Calculated properties

r²SCAN+rVV10 gives Bi5Al3Cl12 (R-3c) a specific heat cv at 298 K of 0.295 J/g·K. r²SCAN+U predicts that Ga2V3O8 (C2/c) has a specific heat cv at 298 K of 0.563 J/g·K. r2SCAN predicts that Ag2MnSnS4 (I-4, tetragonal) has a specific heat cv at 298 K of 0.356 J/g·K. r2SCAN predicts that SrBi3CuS6 (Pmc21, orthorhombic) has a specific heat cv at 298 K of 0.267 J/g·K. r²SCAN+U gives VF2 (P42/mnm, tetragonal) a specific heat cv at 298 K of 0.702 J/g·K. r²SCAN+rVV10 predicts that CdGaSbTe (R3m, rhombohedral) has a specific heat cv at 298 K of 0.223 J/g·K. r²SCAN+rVV10 predicts that Mg2ZnTe3 (Cc, monoclinic) has a specific heat cv at 298 K of 0.285 J/g·K. r²SCAN+U+rVV10 gives Co(SO4)2 (C2/m, monoclinic) a specific heat cv at 298 K of 0.685 J/g·K. r2SCAN predicts that ZnP2O6 (Cc) has a specific heat cv at 298 K of 0.639 J/g·K. r2SCAN gives beta-Li3TaO4 a specific heat cv at 298 K of 0.563 J/g·K. r2SCAN predicts that LiHoS2 (R-3m) has a specific heat cv at 298 K of 0.391 J/g·K. r²SCAN+U predicts that CsVF4 (P2/c, monoclinic) has a specific heat cv at 298 K of 0.494 J/g·K. r2SCAN gives KNaS2O7 (P-1, triclinic) a specific heat cv at 298 K of 0.777 J/g·K. r2SCAN predicts that CaGeSeO6 (P-31c, trigonal) has a specific heat cv at 298 K of 0.544 J/g·K. r²SCAN+rVV10 gives K2Sn2Se5 (C2/c, monoclinic) a specific heat cv at 298 K of 0.305 J/g·K. r2SCAN gives ordered Mg0.5Zn0.5SiO3 (C2/c, monoclinic) a specific heat cv at 298 K of 0.677 J/g·K. r²SCAN+rVV10 predicts that ordered CaTe0.8S0.2 (Immm, orthorhombic) has a specific heat cv at 298 K of 0.322 J/g·K. r²SCAN+U predicts that ordered Ta0.5Nb0.5VO3 (R3, rhombohedral) has a specific heat cv at 298 K of 0.410 J/g·K. r²SCAN+U gives BaCoP2O7 (P-1, triclinic) a specific heat cv at 298 K of 0.497 J/g·K. r²SCAN+rVV10 gives ordered Cd0.875Zn0.125Te (F-43m, cubic) a specific heat cv at 298 K of 0.208 J/g·K. r2SCAN gives Sn(SO3)2 (P21/c, monoclinic) a specific heat cv at 298 K of 0.553 J/g·K. r²SCAN+rVV10 predicts that Zn3In2F8 (C2/m, monoclinic) has a specific heat cv at 298 K of 0.501 J/g·K. r²SCAN+rVV10 gives ordered MoTe0.5Se1.5 (P3m1, trigonal) a specific heat cv at 298 K of 0.248 J/g·K. r2SCAN predicts that barite-type BaBeF4 has a specific heat cv at 298 K of 0.528 J/g·K. r2SCAN predicts that CaBiO(PO4) (P-1, triclinic) has a specific heat cv at 298 K of 0.398 J/g·K. r²SCAN+U+rVV10 gives NiSO4 (P21/m, monoclinic) a specific heat cv at 298 K of 0.625 J/g·K. r²SCAN+U gives Ba3NiO4 (R-3) a specific heat cv at 298 K of 0.333 J/g·K. r²SCAN+rVV10 predicts that TlBaAsS4 (P21/m, monoclinic) has a specific heat cv at 298 K of 0.295 J/g·K. r2SCAN predicts that Ba2Si5N8 (Pmn21) has a specific heat cv at 298 K of 0.438 J/g·K. r2SCAN predicts that Ba2Gd(BO3)2Cl (P21/m) has a specific heat cv at 298 K of 0.370 J/g·K. r2SCAN predicts that RbCrO3Cl (P21/c) has a specific heat cv at 298 K of 0.536 J/g·K. r2SCAN predicts that CaZn2F6 (P-31m, trigonal) has a specific heat cv at 298 K of 0.685 J/g·K.